First-principles data

1. P for Si in plane 1 (site 1, with 2 Ti, 1 Ge and 3 Si as neighbours) at a contact of amorphous Ti0.50(Si,Ge)0.50 on Si0.5Ge0.5, sample 4: HSE06 (our DFT code, unrelaxed, k points: 2) segregation energy from the bulk -0.71 eV, shift of the electron barrier -0.088 eV
2. Sb-for-Si substitution at plane 3, site 3 (4-fold coordinated by Si) in a-Ni₀.₅₀Si₀.₅₀-on-Si contact sample 4: r²SCAN (VASP, unrelaxed) segregation energy from the bulk -0.77 eV, shift of the electron barrier -0.791 eV
3. P-for-Si substitution at plane 2, site 2 (4-fold coordinated by Si) in a-Ni₀.₅₀Si₀.₅₀-on-Si contact sample 2: r²SCAN (VASP, unrelaxed, k points: 2) segregation energy from the bulk -0.62 eV, shift of the electron barrier -0.489 eV
4. Sb for Si in plane 5 (site 1, with 4 Si as neighbours) at a contact of amorphous Ti0.50Si0.50 on Si, sample 14: HSE06 (our DFT code, unrelaxed, k points: 2, spin orbit: False) segregation energy from the bulk -0.05 eV, shift of the electron barrier -0.916 eV
5. Ga for Si in plane 2 (site 2, with 4 Si as neighbours) at a contact of amorphous Ti0.33Si0.67 on Si, sample 4: r²SCAN (VASP, unrelaxed, cells: 4) segregation energy from the bulk -0.54 eV, shift of the electron barrier 0.574 eV
6. P-for-Si substitution at plane 5, site 1 (4-fold coordinated by Si) in a-Ti₀.₃₃Si₀.₆₇-on-Si contact sample 1: HSE06 (VASP, unrelaxed, k points: 2) segregation energy from the bulk -0.47 eV, shift of the electron barrier -1.171 eV
7. C in a void of the film (site 1, with no as neighbours) at a contact of amorphous Ti0.33Si0.67 on Si, sample 4: HSE06 + spin-orbit coupling segregation energy from the bulk 0.76 eV, shift of the electron barrier -0.095 eV
8. P for Si in plane 2 (site 1, with 4 Si as neighbours) at a contact of amorphous Co0.50Si0.50 on Si, sample 2: r²SCAN (VASP, relaxed, k points: 4) segregation energy from the bulk -0.84 eV, shift of the electron barrier -0.300 eV, volume added by the dopant -1.94 Å³
9. In dopant occupying Si site 10 in the amorphous Ti₀.₅₀Si₀.₅₀ contact film on Si (wide sample 10, neighboring atoms: 4 Ti and 3 Si): HSE06 (VASP, unrelaxed, spin orbit: False) segregation energy from the bulk -1.91 eV, shift of the electron barrier 0.009 eV
10. sulfur impurity occupying silicon site 6 in plane 4, surrounded by 4 Si, at an amorphous Ti₀.₅₀Si₀.₅₀ contact on silicon (wide sample 8): HSE06 + spin-orbit coupling segregation energy from the bulk -1.63 eV, shift of the electron barrier -0.460 eV
11. As for Si in plane 4 (site 4, with 4 Si as neighbours) at a contact of amorphous Ti0.50Si0.50 on Si, sample 26: HSE06 + spin-orbit coupling segregation energy from the bulk -0.3 eV, shift of the electron barrier -0.485 eV
12. B for Si in plane 5 (site 2, with 4 Si as neighbours) at a contact of amorphous Ti0.50Si0.50 on Si, sample 5: HSE06 (VASP, unrelaxed, k points: 2) segregation energy from the bulk -0.72 eV, shift of the electron barrier 1.003 eV
13. Sn-for-Si substitution at plane 3, site 1 (4-fold coordinated by Si) in a-Ti₀.₅₀Si₀.₅₀-on-Si contact sample 14: HSE06 + spin-orbit coupling (remark: the film changed) segregation energy from the bulk -0.25 eV, shift of the electron barrier -0.015 eV
14. substitutional indium impurity at the a-Ti₀.₆₂(Si,Ge)0.38-on-Si₀.₅Ge₀.₅ contact (sample 1, atomic plane 3, Si site 1, first shell of 2 Ge and 2 Si): r²SCAN (VASP, relaxed, k points: 4, spin orbit: False) segregation energy from the bulk -0.29 eV, shift of the electron barrier 0.240 eV, volume added by the dopant 8.93 Å³
15. interstitial C in the amorphous film of an a-Ti₀.₅₀(Si,Ge)0.50/Si₀.₅Ge₀.₅ contact (site 3, 3 Ti, 3 Ge and 1 Si neighbors, sample 3): HSE06 + spin-orbit coupling segregation energy from the bulk -0.7 eV, shift of the electron barrier 0.105 eV
16. interstitial B in the amorphous film of an a-Ti₀.₅₀(Si,Ge)0.50/Si₀.₅Ge₀.₅ contact (site 2, 3 Ti, 2 Ge and 4 Si neighbors, sample 16): HSE06 + spin-orbit coupling segregation energy from the bulk -0.52 eV, shift of the electron barrier -0.120 eV